First-principles data

When subsurface F_i in Ru(10-10) (most favorable subsurface site in the 2.15–4.3 Å depth range for the most weakly adsorbed atom at a coverage of 10.1 F atoms per nm² (7 per supercell), the rest left on the surface) is calculated with rev-vdW-DF2 (remark: this method missed its lab check on pure metals), the energy relative to adsorbed F is 5.71 eV.
We ran r2SCAN+rVV10 on rescaled rev-vdW-DF2 geometries on F absorbed interstitially just under the Si-terminated ZrSi₂(021) surface (axes c < a < b, the most weakly bound atom of an adsorbed layer of 4.9 F atoms/nm² (3 per cell), with the others left on the surface, most stable site 2.58 to 5.16 Å deep) (remark: the same calculation in rev-vdW-DF2 missed its lab check on pure metals) and found that its energy relative to adsorbed F is 2.68 eV.
When F absorbed interstitially just under the Sc-terminated ScSi(010) surface (axes c < a < b, the most weakly bound atom of an adsorbed layer of 5.2 F atoms/nm² (3 per cell), with the others left on the surface, most stable site up to 2.15 Å deep) is calculated with BEEF-vdW on rescaled rev-vdW-DF2 geometries (remark: the same calculation in rev-vdW-DF2 missed its lab check on pure metals), the energy relative to adsorbed F is 2.97 eV.
When the Mo/Si-terminated tetragonal MoSi₂(110) surface with subsurface interstitial F (most favorable subsurface site in the 2.15–4.3 Å depth range for the most weakly adsorbed atom at a coverage of 9.3 F atoms per nm² (5 per supercell), the rest left on the surface) is calculated with BEEF-vdW on rescaled rev-vdW-DF2 geometries (remark: the same calculation in rev-vdW-DF2 missed its lab check on pure metals; metastable, as a structure with a displaced host atom lies lower; reference state: metastable, as a structure with a displaced host atom lies lower), the energy relative to adsorbed F is 4.78 eV.